First-principles data

compound & space group & case & method & result \\
\hline
GaCu2Ag3Ni2 & #47 & P = 9 GPa & PBE & density of states at the Fermi level 0.280 states/eV per atom \\
MoTaC2 & #187 & P = 3 GPa & PBEsol+SOC & density of states at the Fermi level 0.366 states/eV per atom; average v_F 4.694 10⁵ m/s \\
AlZnFeCr & #99 & - & PBE+rVV10L & density of states at the Fermi level 0.598 states/eV per atom; average v_F 2.382 10⁵ m/s; spin polarization near E_F -47.11 %; largest local magnetic moment (spin contribution) 2.772 Bohr magnetons \\
Mn2AsBr & #156 & - & LDA & density of states at the Fermi level 0.524 states/eV per atom; average v_F 1.639 10⁵ m/s; largest local magnetic moment (spin contribution) 3.714 Bohr magnetons \\